Computed values

Q: What does r²SCAN+rVV10 give for the Zn_Ga defect in Ga2Si2O7 (C2/m, No. 12) (1 in 8)?
A: The total magnetization of the cell is 1 μB and the maximum atom-resolved spin moment is 0.090 μB.